Compound & Symmetry & Method & Remark & Formation enthalpy [eV/atom] & experiment \\
\hline
L12 LuPt3 & Pm-3m & MACE-MPA-0 (a learned potential that was trained on PBE), at its own relaxed structure and not DFT's & - & -1.1 & - \\
ZnBr₂ & No. 142 & PBE0 & it relaxed far from the starting structure & -1.1 & formation enthalpy -78.6 kcal/mol, or -1.14 eV/atom (298 K) \\
zinc-blende BeS & - & MS2 & - & -1.2 & formation enthalpy -233.9 kJ/mol (298 K) \\
CdCl2-type NiCl2 & R-3m & B3LYP & it relaxed far from the starting structure & -1.2 & formation enthalpy -305.5 kJ/mol (CdCl2 type) \\